Computed values

| formula | symmetry | case | method | result |
|---|---|---|---|---|
| TiCo3Al2 | Cmmm, no. 65 | - | r2SCAN+SOC | magnetocrystalline anisotropy constant 0.0095 MJ/m³; MAE 0.0014 meV per magnetic atom |
| Cu2Ga2TeSe3 | C2 | - | r2SCAN | m_pol (holes) 0.43 m0 |
| Pd4Ag3Au | I4/mmm, no. 139 | - | r2SCAN | V_zz(Au) -4.94 ×10²¹ V/m²; asymmetry parameter η of the Au EFG tensor 0.00 |
| Sr3AuIn | C2/m, no. 12 | - | r2SCAN | total magnetic moment per atom 0.00 Bohr magnetons per atom |
| Nb2RuIr5 | Pbam, no. 55 | - | r2SCAN | absolute value of eQV_zz/h at the ruthenium nucleus 22.7 MHz; frequency of the uppermost Ru NQR line 6.80 MHz |
| Mg2InSbN4 | Pmn21 | holes | HSE06+SOC | thermopower S with 1e+18 carriers/cm³ at 600 K 712 uV/K; thermopower S with 1e+19 carriers/cm³ at 600 K 515 uV/K; thermopower S with 1e+20 carriers/cm³ at 600 K 324 uV/K; thermopower S with 1e+21 carriers/cm³ at 600 K 164 uV/K |
| NbV5C3 | C2/m, no. 12 | - | r2SCAN | lowest bulk plasmon energy 12.91 eV; hyperbolic bandwidth 0.00 eV |
| Ba5Sb | P4/mmm, no. 123 | - | r2SCAN | total magnetic moment per atom 0.00 Bohr magnetons per atom |
| HfGa2 | I4_1/amd, no. 141 | p-type conduction | HSE06+SOC | maximum power factor divided by relaxation time at room temperature 1.0 ×10¹⁰ W/(m K² s); maximum power factor divided by relaxation time at 600 K 2.2 ×10¹⁰ W/(m K² s) |
| Sc4Pd3Au | R-3m | - | r2SCAN | V_zz(Au) 0.97 ×10²¹ V/m²; asymmetry parameter η of the Au EFG tensor 0.00; absolute value of eQV_zz/h at the gold nucleus 12.8 MHz; frequency of the uppermost Au NQR line 6.41 MHz |
| Li7UO6 | R3, no. 146 | - | r2SCAN+U | rms vibrational amplitude of lithium along a single axis at T = 298 K 0.110 Å; rms vibrational amplitude of uranium along a single axis at T = 298 K 0.060 Å; rms vibrational amplitude of oxygen along a single axis at T = 298 K 0.086 Å |
| Mn3In2O8 | P-1, no. 2 | - | r2SCAN+U | V_zz(In) -7.17 ×10²¹ V/m²; asymmetry parameter η of the In EFG tensor 0.35; absolute value of eQV_zz/h at the indium nucleus 134 MHz; frequency of the uppermost In NQR line 22.1 MHz |